Simulation summary

Task: estimate the r2SCAN result for a neutral Ta interstitial in hexagonal Ta2CSi (P63/mmc) (32 atoms per supercell).
Answer: near-Fermi-level density of states (DOS, window half-width ≈ 0.4 eV) 0.324 states/eV per atom

Task: estimate the HSEsol result for a substitutional Si atom (14-fold site) in δ-Cr (substituted fraction x = 1/32).
Answer: near-Fermi-level density of states (DOS, window half-width ≈ 0.4 eV) 0.435 states/eV per atom

Q: What does PBEsol give for cubic Pt12Sn3Pb (Im-3m)?
A: The near-Fermi-level density of states (DOS, window half-width ≈ 0.4 eV) is 0.338 states/eV per atom and the formation energy referenced to the Pm-3m phases of Pt3Sn and Pt3Pb is 0.939 meV per atom.

Q: What does TASK give for BaSr2AlO (Pmmm)?
A: The near-Fermi-level density of states (DOS, window half-width ≈ 0.4 eV) is 0.632 states/eV per atom.

Q: What does r2SCAN+rVV10 give for Cs2Cu2CrTe4 (C2/m)?
A: The near-Fermi-level density of states (DOS, window half-width ≈ 0.4 eV) is 0.363 states/eV per atom, the spin polarization P close to the Fermi level is 12.27 % and the largest atomic spin magnetic moment is 3.312 μ_B.

Q: What does r2SCAN give for orthorhombic TiNbW2Al12 (Pmmm)?
A: The near-Fermi-level density of states (DOS, window half-width ≈ 0.4 eV) is 0.323 states/eV per atom.

Q: What does MS-B86bl give for tetragonal Ti8CN4 (P-4m2)?
A: The near-Fermi-level density of states (DOS, window half-width ≈ 0.4 eV) is 0.516 states/eV per atom.

Q: What does r2SCAN give for a neutral P-on-Ge antisite defect in tetragonal ordered ZrCuGe0.5Si0.5P (P-4m2) (32 atoms per supercell)?
A: The near-Fermi-level density of states (DOS, window half-width ≈ 0.4 eV) is 0.201 states/eV per atom.

Q: What does WC give for Au incorporated on the Ru sublattice in tetragonal YRu2Ga2B (P4/mmm) (substituted fraction x = 1/8)?
A: The near-Fermi-level density of states (DOS, window half-width ≈ 0.4 eV) is 0.418 states/eV per atom.

Task: estimate the OFR2 result for a neutral O interstitial in Cu9Al2Ge (P4/mmm) (48-atom cell).
Answer: near-Fermi-level density of states (DOS, window half-width ≈ 0.4 eV) 0.292 states/eV per atom

Q: What does SCAN+rVV10 give for monoclinic Co3Cu3Ni2 (P2/m)?
A: The near-Fermi-level density of states (DOS, window half-width ≈ 0.4 eV) is 0.685 states/eV per atom, the spin polarization P close to the Fermi level is -57.36 % and the largest atomic spin magnetic moment is 1.954 μ_B.

Q: What does PBEsol give for a neutral In vacancy in Pt6AgIn (P4/mmm) (32-atom cell)?
A: The near-Fermi-level density of states (DOS, window half-width ≈ 0.4 eV) is 0.843 states/eV per atom.

Q: What does PBEsol give for a neutral missing P atom in monoclinic Ga4N2PAs (Pm) (32 atoms per supercell)?
A: The near-Fermi-level density of states (DOS, window half-width ≈ 0.4 eV) is 0.112 states/eV per atom.

Task: estimate the HSE06 result for a neutral Pd vacancy in PdAu3Ag5Sn3 (P3m1) (48-atom cell).
Answer: near-Fermi-level density of states (DOS, window half-width ≈ 0.4 eV) 0.293 states/eV per atom

Q: What does optPBE-vdW give for hexagonal Co12Ni3Pd (P-6m2)?
A: The near-Fermi-level density of states (DOS, window half-width ≈ 0.4 eV) is 1.048 states/eV per atom, the spin polarization P close to the Fermi level is -55.07 % and the largest atomic spin magnetic moment is 1.581 μ_B.

Task: estimate the HSEsol result for LaCoZn (P31m).
Answer: near-Fermi-level density of states (DOS, window half-width ≈ 0.4 eV) 0.512 states/eV per atom